Computed values

Formula, System, Functional, Remark, Result
orthorhombic SrSnO₃(010) covered by orthorhombic perovskite BaTiO₃(100), -, r2SCAN+rVV10 with HSE06 band edges, -, valence band discontinuity ΔE_v (positive if higher in BaTiO₃) 0.43 eV; conduction band discontinuity ΔE_c (positive if higher in BaTiO₃) 0.37 eV
NiAl(110) on ZrSiO4(100) (zircon structure), -, r2SCAN+rVV10, -, equilibrium interfacial distance d_0 1.88 Å
Cmcm LaRh(010) on P63/mmc Hf2S(0001), -, r2SCAN+rVV10, -, work per unit area to separate the interface into two free surfaces 2.74 J/m²; shortest distance across the interface 2.60 Å; Φ(LaRh) − Φ(Hf₂S) -1.65 eV
"largely disordered CuTi/HfO₂, with 2 O/nm² at the interface", -, r2SCAN with HSE06 band edges, a learned potential made the glass; doubtful, hole injection barrier 4.255 eV
Cm ScAl3N4(010) [wurtzite (11-20)] on Pbca HfO2(011), -, r2SCAN+rVV10, -, work per unit area to separate the interface into two free surfaces 2.10 J/m²; shortest distance across the interface 1.81 Å; dipole-induced potential shift at the interface -0.09 eV
monoclinic HfSe₃(001) on top of anosovite-type Ta₃N₅(001), -, r2SCAN+rVV10, -, work per unit area to separate the interface into two free surfaces 0.51 J/m²; shortest distance across the interface 2.94 Å; dipole-induced potential shift at the interface -0.49 eV
cubic PrH₂(110) on top of pyrochlore-type La₂Zr₂O₇(110), -, r2SCAN+rVV10, this method failed a lab check: work of separation, work per unit area to separate the interface into two free surfaces 1.40 J/m²
Pm-3m YAg(111) on P-3m1 ZrS2(0001), -, r2SCAN+rVV10, -, shortest distance across the interface 2.63 Å; dipole-induced potential shift at the interface -2.90 eV
Bi in place of Si at the interface of WSi2(110) on Si(001), 1.12×10¹⁴ per cm², HSE06 hybrid DFT, an idealized interface; the same calculation in r2SCAN failed its lab check, Schottky barrier height change for electrons relative to the clean interface -0.19 eV
BaₓSr₁₋ₓTiO₃ (x = 0.5)–La₀.₅Y₀.₅Al₀.₇₅Ga₀.₂₅O₃ heterointerface on a (001) NdGaO₃ substrate, -, a dielectric-dependent hybrid + SOC, -, valence band discontinuity ΔE_v (positive if higher in Ba₀.₅Sr₀.₅TiO₃) 0.454 eV; calculated E_g(Ba₀.₅Sr₀.₅TiO₃) 3.298 eV; calculated E_g(La₀.₅Y₀.₅Al₀.₇₅Ga₀.₂₅O₃) 6.801 eV
α-FeSi2 on c-BN(110), -, r2SCAN meta-GGA, -, interfacial energy 4.34 J/m²
P63cm GdInO3(10-10) on Fddd BaAu2P4(011), -, r2SCAN+rVV10, -, work per unit area to separate the interface into two free surfaces 1.22 J/m²; shortest distance across the interface 1.63 Å; dipole-induced potential shift at the interface -1.36 eV